Calculated properties

Ga2Ti2O7(011) (P2_1/c, #14) by r2SCAN -> surface energy σ 1.0 J/m2
BeZn7In8P8S8(010) (P1, #1) by r2SCAN -> surface energy σ 0.7 J/m2
L12 YPd3, species: O2 by r2SCAN -> energy released on O2 uptake 8.25 eV per molecule, O2 mass uptake (step 1) 3.4 %
KTb2CuS4(130) (Cmcm, #63) by r2SCAN (remark: 4f levels left out) -> IP 4.5 eV